Simulation summary

r2SCAN+rVV10 predicts that perovskite-type BaTiO3 in which yttrium replaces 3 of the barium atoms and aluminum replaces 3 of the titanium atoms in 8 formula units (single stress-free SQS cell, P1) (remark: not checked against measurements) has an ECoN(Y) of 8.5, a maximum atomic displacement of Y relative to its ideal position of 0.38 Å, an average bond length dav of Ti of 1.952 Å, a shortest Ti–X bond (X = any bonded atom) of 1.851 Å, an ECoN(Ti) of 5.7 and a maximum atomic displacement of Ti relative to its ideal position of 0.16 Å.